Simulation summary

At the LAK on r2SCAN geometries level, a Zn atom (bonded to 4 O; 3.46 Å from the defect) at an O vacancy (charge 0; the missing O was bonded to 2 In and 2 Zn; nearest metals In at 1.5 Å, Zn at 2.0 Å, In at 2.5 Å, Zn at 2.5 Å and Zn at 3.3 Å) in amorphous oxide of In and Zn in the atomic ratio 1:5 (remark: such values missed their lab check; a learned potential made the glass; includes a lasting rearrangement of the glass) shows a ⁶⁷Zn NQCC (C_Q) of 21.4 MHz.

According to LAK on r2SCAN geometries, a Zn atom (bonded to 4 O; 2.53 Å from the defect) at an O vacancy (charge +2; the missing O was bonded to 2 In and 2 Zn; nearest metals In at 2.4 Å, In at 2.4 Å, Zn at 2.5 Å, Zn at 2.5 Å and Zn at 2.8 Å) in amorphous oxide of In and Zn in the atomic ratio 1:2 (remark: such values missed their lab check; a learned potential made the glass; includes a lasting rearrangement of the glass) has a ⁶⁷Zn NQCC (C_Q) of -13.8 MHz.

According to LAK on r2SCAN geometries, a Zn atom (bonded to 4 O; 3.42 Å from the defect) at interstitial H (charge -1; as H on metal; nearest metals Ga at 1.6 Å, Ga at 2.4 Å, Zn at 3.0 Å, Zn at 3.2 Å and Zn at 3.3 Å) in amorphous oxide of Ga and Zn in the atomic ratio 1:2 (remark: such values missed their lab check; a learned potential made the glass; usually not the lowest form at this charge; includes a lasting rearrangement of the glass) has a ⁶⁷Zn NQCC (C_Q) of 15.2 MHz.

At the r2SCAN meta-GGA level, a Zn atom (bonded to 4 O at 1.99 to 2.02 Å) in amorphous oxide of Ga and Zn in the atomic ratio 1:5 (quenched sample no. 4, free of defects) (remark: such values missed their lab check; a learned potential made the glass) shows a ⁶⁷Zn NQCC (C_Q) of -8.0 MHz and a η (EFG) of 0.68.